First-principles data

Q: What does DFT-r2SCAN give for Cl migration by the interstitial mechanism in V2AlC (P63/mmc) (at the highest saddle for diffusion in three dimensions, Cl next to 6 V, host C displaced off the lattice sites)?
A: The energy quantum of the softest of the three localised chlorine vibrations with the host held fixed is 46 meV, the Cl vibrational energy ħω (middle of three modes, frozen host lattice) is 49 meV and the energy of the highest of the three local vibrational modes of Cl in a frozen host lattice is 53 meV.

Q: What does DFT-r2SCAN give for interstitial Cl in Pd2Si (P-62m) (most stable site, Cl next to 9 Pd and 2 Si, host Si displaced off the lattice sites)?
A: The energy quantum of the softest of the three localised chlorine vibrations with the host held fixed is 15 meV, the Cl vibrational energy ħω (middle of three modes, frozen host lattice) is 27 meV and the energy of the highest of the three local vibrational modes of Cl in a frozen host lattice is 27 meV.

Task: estimate the DFT-r2SCAN result for Cl bound to the P vacancy in MoP (molybdenum phosphide) (P-6m2, No. 187) (Cl next to 6 Mo and 2 P).
Answer: energy quantum of the softest of the three localised chlorine vibrations with the host held fixed 34 meV, Cl vibrational energy ħω (middle of three modes, frozen host lattice) 36 meV and energy of the highest of the three local vibrational modes of Cl in a frozen host lattice 36 meV

Q: What does DFT-r2SCAN give for interstitial Cl (Cl_i) diffusion in Hf (hafnium) (P6_3/mmc, No. 194) (at the highest saddle for diffusion in three dimensions, Cl next to 6 Hf)?
A: The lower vibrational energy ħω of Cl perpendicular to the migration path (host atoms fixed) is 29 meV and the higher vibrational energy ħω of Cl perpendicular to the migration path (host atoms fixed) is 57 meV.